crystal, symmetry, system, functional, DOS within ~0.2 eV of E_F [states/eV per atom], mean Fermi velocity ⟨v_F⟩ [10⁵ m/s]
VNiGe, P6̄m2, +3% [0001]/[11̄00] shear strain, SCAN, 1.002, 1.897